Calculated properties

orthorhombic CaLu₂Se₄ (Pnma, No. 62)
functional: r2SCAN meta-GGA
volume: 25.8 Å³ per atom